At the r²SCAN+D3(BJ) level, tetraarsenic triselenide [R-3m, no. 166] (under an applied pressure of 1.5 GPa) (remark: without LO-TO splitting) shows a maximum zone-center phonon frequency (no LO-TO splitting) of 282 cm^-1. According to GGA-PBEsol, Ni3In2Se2 shandite (-1.5% isotropic strain within the (11-20) plane) (remark: without LO-TO splitting) has a maximum zone-center phonon frequency (no LO-TO splitting) of 345 cm^-1. According to r²SCAN, SrAuCuGe2 [I-4m2] (+2.25% biaxial strain in the (001) plane, other dimensions held) (remark: without LO-TO splitting) has a maximum zone-center phonon frequency (no LO-TO splitting) of 190 cm^-1. According to PET-OMat-S (machine-learned potential), F6 Fe1 Ta1 [Fm-3m, no. 225] (remark: without LO-TO splitting) has a maximum zone-center phonon frequency (no LO-TO splitting) of 649 cm^-1. At the PET-OMat-S+D3(BJ) (machine-learned potential) level, Al3 Ga3 S3 Se2 Te1 [P31m, no. 157] (+2% isotropic strain within the (0001) plane) (remark: without LO-TO splitting) shows a maximum zone-center phonon frequency (no LO-TO splitting) of 406 cm^-1. According to GGA-PBEsol, NaAuCdSiS2Se2 [P1] (remark: without LO-TO splitting) has a maximum zone-center phonon frequency (no LO-TO splitting) of 526 cm^-1. At the HSE level, Ca2 La1 Ni1 Sr1 [P4/mmm, no. 123] ((100) plane strained biaxially by -2.25%, remaining dimensions unchanged) (remark: without LO-TO splitting) shows a maximum zone-center phonon frequency (no LO-TO splitting) of 201 cm^-1. According to MACE-MPA-0 (machine-learned potential), Sr2SiO4 [P21/m] (remark: without LO-TO splitting) has a maximum zone-center phonon frequency (no LO-TO splitting) of 873 cm^-1. According to r²SCAN, Mg2 Mn5 S1 Te6 [R3m, no. 160] (remark: not the ground state; without LO-TO splitting) has a maximum zone-center phonon frequency (no LO-TO splitting) of 362 cm^-1. According to rVV10, Hf2 S3 Se3 Sn1 [P3m1, no. 156] (remark: without LO-TO splitting) has a maximum zone-center phonon frequency (no LO-TO splitting) of 325 cm^-1. At the PET-MAD-S 1.6 (machine-learned potential) level, Na2Mg2PSb [P4mm] (remark: without LO-TO splitting) shows a maximum zone-center phonon frequency (no LO-TO splitting) of 320 cm^-1. According to PET-OMat-S (machine-learned potential), Nb4C2SnS [P-6m2] (remark: without LO-TO splitting) has a maximum zone-center phonon frequency (no LO-TO splitting) of 623 cm^-1. At the MACE-MPA-0 (machine-learned potential) level, Cu1 Ga1 Mg1 Sr1 [R3m, no. 160] (remark: without LO-TO splitting) shows a maximum zone-center phonon frequency (no LO-TO splitting) of 215 cm^-1. At the r²SCAN level, Ba2ScTaO6 [I4/mmm] (on the lattice of Ba2YTaO6) (remark: without LO-TO splitting) shows a maximum zone-center phonon frequency (no LO-TO splitting) of 733 cm^-1. According to HSE, Ag1 Cu1 S1 Si1 Te3 Zn1 [P1, no. 1] (-0.8% isotropic strain within the (001) plane) (remark: without LO-TO splitting) has a maximum zone-center phonon frequency (no LO-TO splitting) of 448 cm^-1. At the GGA-PBEsol level, Pt1 Ru1 Sc1 Zr1 [F-43m, no. 216] (-1% isotropic strain within the (001) plane) (remark: without LO-TO splitting) shows a maximum zone-center phonon frequency (no LO-TO splitting) of 252 cm^-1. At the GGA-PBEsol level, ZrNi6Al [P4/mmm] (-1.5% biaxial strain in the (110) plane) (remark: without LO-TO splitting) shows a maximum zone-center phonon frequency (no LO-TO splitting) of 351 cm^-1. According to PET-OMat-S (machine-learned potential), Br6 Cs2 Mn1 Pb1 [P-3m1, no. 164] (remark: without LO-TO splitting) has a maximum zone-center phonon frequency (no LO-TO splitting) of 166 cm^-1. According to r²SCAN, ordered Ga0.625Al0.375Sb0.5As0.5 [Amm2, no. 38] (under uniaxial strain of -1.5% in the [100] direction) (remark: without LO-TO splitting) has a maximum zone-center phonon frequency (no LO-TO splitting) of 352 cm^-1. According to PET-OMat-S (machine-learned potential), MAX-phase V2GaC (under uniaxial strain of +3.6% in the [11-20] direction) (remark: without LO-TO splitting) has a maximum zone-center phonon frequency (no LO-TO splitting) of 684 cm^-1. According to r²SCAN, B2 PdCu (-0.5% isotropic strain within the (111) plane) (remark: without LO-TO splitting) has a maximum zone-center phonon frequency (no LO-TO splitting) of 219 cm^-1. According to GGA-PBEsol, Mg1 Ru4 Zr1 [F-43m, no. 216] (with the lattice vectors of MgZrCo4) (remark: without LO-TO splitting) has a maximum zone-center phonon frequency (no LO-TO splitting) of 488 cm^-1. At the GGA-PBEsol level, ordered Ga0.8In0.2 [C2/m, no. 12] (remark: without LO-TO splitting) shows a maximum zone-center phonon frequency (no LO-TO splitting) of 215 cm^-1. According to GGA-PBEsol, Ti2RhPtGa2 [P-6m2] (+1.6% biaxial strain in the (0001) plane) (remark: without LO-TO splitting) has a maximum zone-center phonon frequency (no LO-TO splitting) of 302 cm^-1.